Simulation summary

Formula, Space group, Case, Theory, Result
MgGa2SiAs4, I-42m, at 300 K, r²SCAN, phonon thermal conductivity 21 W m-1 K-1; lattice thermal conductivity without isotope scattering 21 W m-1 K-1; lattice contribution to the thermal conductivity with 100 nm grains 7.9 W m-1 K-1; lattice contribution to the thermal diffusivity 13 mm²/s; CV per unit volume 1.63 MJ/(m³ K); heat-capacity-weighted mean anharmonic linewidth relative to frequency (%) 0.51
monoclinic Ag2MnP2S6, "C2/c, No. 15", 300 K, r2SCAN+rVV10, phonon thermal conductivity 1.1 W m-1 K-1; lattice thermal conductivity without isotope scattering 1.1 W m-1 K-1; lattice contribution to the thermal conductivity with 100 nm grains 0.90 W m-1 K-1; lattice contribution to the thermal diffusivity 0.65 mm²/s; CV per unit volume 1.75 MJ/(m³ K); heat-capacity-weighted mean anharmonic linewidth relative to frequency (%) 7.2
orthorhombic TiO(IO3)2, "Cmc2_1, No. 36", 300 K, r2SCAN+rVV10, phonon thermal conductivity 3.2 W m-1 K-1; lattice thermal conductivity without isotope scattering 3.2 W m-1 K-1; lattice contribution to the thermal conductivity with 100 nm grains 2.5 W m-1 K-1; lattice contribution to the thermal diffusivity 1.5 mm²/s; CV per unit volume 2.14 MJ/(m³ K); heat-capacity-weighted mean anharmonic linewidth relative to frequency (%) 2.5
triclinic PdSe6Br2, "P-1, No. 2", 300 K, r2SCAN+rVV10, lattice thermal conductivity (κl) along [100] 0.71 W m-1 K-1; lattice contribution to the b-axis thermal conductivity 1.2 W m-1 K-1; lattice thermal conductivity along the c axis 1.4 W m-1 K-1